Computed values

Calculations on the (110) facet of Fe-Co-Al compound FeCo$_{4}$Al$_{3}$ [#123] (d$_{slab}$ = 8.0 Å) with PBEsol yield a surface energy of 2.45 J/m2.